- α-Ta2C in P-3m1, P substituting for C, 1 in 9: PBEsol density of states within about 0.4 eV of the Fermi level 0.328 states/eV per atom
- rhombohedral PtCoO2 in R-3m: PBE density of states within about 0.4 eV of the Fermi level 0.208 states/eV per atom
- hexagonal Zr2TaC in P63/mmc: r2SCAN density of states within about 0.4 eV of the Fermi level 0.776 states/eV per atom
- trigonal ordered Hf0.5Zr0.5SeTe in P-3m1, Ti_Hf center, substitution level 1/4: r2SCAN+rVV10 (remark: doubtful) density of states within about 0.4 eV of the Fermi level 0.240 states/eV per atom
- Mo6TlSe8 in R-3, Br substituting for Se (3-fold site), 1 in 16: LDA density of states within about 0.4 eV of the Fermi level 0.480 states/eV per atom
- rhombohedral ordered Ge0.875Si0.125 in R3, Sb_Ge center (site 2 of 3), 7.14% Sb doping: GFN1-xTB (tight binding) density of states within about 0.4 eV of the Fermi level 0.277 states/eV per atom
- tetragonal LaSnPb2 in P4/mmm: AM05 (remark: doubtful) density of states within about 0.4 eV of the Fermi level 0.598 states/eV per atom
- rhombohedral Zr4CN3 in R-3m: LDA density of states within about 0.4 eV of the Fermi level 0.272 states/eV per atom
- monoclinic PdNiTe2Se2 in P2/m, Pb_Pd center, substitution level 1/4: PBE density of states within about 0.4 eV of the Fermi level 0.552 states/eV per atom
- Sn2GeSi in R3m, In substituting for Ge, 25% In: r2SCAN density of states within about 0.4 eV of the Fermi level 0.165 states/eV per atom
- trigonal Cu6Te2SSe3 in P3m1: PBE+D3(BJ) density of states within about 0.4 eV of the Fermi level 0.338 states/eV per atom
- Hf2SeTe3 in P3m1: rVV10 density of states within about 0.4 eV of the Fermi level 0.365 states/eV per atom